First-principles data

Task: estimate the DFT-r2SCAN result for MgMnGe(100) surface in P4/nmm (top layer MgMnGe, then MgMnGe).
Answer: Mg surface-atom displacement along the outward normal, referenced to the slab center -0.28 angstrom, Mn surface-atom displacement along the outward normal, referenced to the slab center -0.02 angstrom and Ge surface-atom displacement along the outward normal, referenced to the slab center 0.03 angstrom

Task: estimate the DFT-r2SCAN result for Sr₆Mg₇H₂₆(51-2) surface in C2/m (top layer a half layer of H, then H, H, a half layer of H and 2 H).
Answer: H surface-atom displacement along the outward normal, referenced to the slab center -0.58 angstrom

Task: estimate the DFT-r2SCAN result for Cd₂GeAs₄(100) surface in Pnma (top layer As, then Cd₂As).
Answer: As surface-atom displacement along the outward normal, referenced to the slab center 0.01 angstrom

Task: estimate the DFT-r2SCAN result for the (001) surface of TaSiAs in P4/nmm (ending in As over Ta).
Answer: As surface-atom displacement along the outward normal, referenced to the slab center 0.03 angstrom

Q: What does DFT-r2SCAN give for Ba₃Pt₄Al₄(110) surface in Cmcm (top layer Ba, then Pt)?
A: The Ba surface-atom displacement along the outward normal, referenced to the slab center is -0.12 angstrom.

Q: What does r2SCAN+rVV10 give for the (-111) surface of C24H26Cd2N4O10 in P-1 (ending in H over 2 H)?
A: The H surface-atom displacement along the outward normal, referenced to the slab center is -0.76 angstrom.

Task: estimate the DFT-r2SCAN result for M-type GdTaO₄(010) surface (top layer 2 O, then Gd).
Answer: O surface-atom displacement along the outward normal, referenced to the slab center -0.02 angstrom

Task: estimate the r2SCAN+rVV10 result for WMoSe₄(0001) surface in P-3m1 (top layer Se, then Mo, Se, Se and W).
Answer: Se surface-atom displacement along the outward normal, referenced to the slab center 0.00 angstrom

Task: estimate the DFT-r2SCAN result for IrF₃(0001) surface in R-3c (top layer a half layer of Ir, then 3 F).
Answer: Ir surface-atom displacement along the outward normal, referenced to the slab center -0.72 angstrom

Q: What does DFT-r2SCAN give for EuBN₂(10-11) surface in R-3c (top layer a half layer of N, then BN, Eu, EuBN₂, Eu, BN, 2 N and BN)?
A: The N surface-atom displacement along the outward normal, referenced to the slab center is -0.30 angstrom.

Q: What does r2SCAN+U give for the (103) surface of K2Mn(SO4)2·2H2O in P-1 (ending in O4H over OH)?
A: The H surface-atom displacement along the outward normal, referenced to the slab center is 0.58 angstrom.

Task: estimate the DFT-r2SCAN result for MgCu2-type YFe₂(100) surface (top layer a half layer of Fe, then Y).
Answer: Fe surface-atom displacement along the outward normal, referenced to the slab center -0.24 angstrom

Task: estimate the DFT-r2SCAN result for orthorhombic EuNbO₃(110) surface (top layer a half layer of Nb, then O).
Answer: Nb surface-atom displacement along the outward normal, referenced to the slab center -0.62 angstrom

Q: What does r2SCAN+rVV10 give for ScPS₄(001) surface in P-1 (top layer S, then S and S)?
A: The S surface-atom displacement along the outward normal, referenced to the slab center is 0.01 angstrom.

Task: estimate the r2SCAN+rVV10 result for the (102) surface plane of emplectite (BiCuS₂) (top layer S, then 2 Cu).
Answer: S surface-atom displacement along the outward normal, referenced to the slab center 0.07 angstrom

Task: estimate the DFT-r2SCAN result for LiCaSb(001) surface in Pnma (top layer Ca, then Sb).
Answer: Ca surface-atom displacement along the outward normal, referenced to the slab center -0.29 angstrom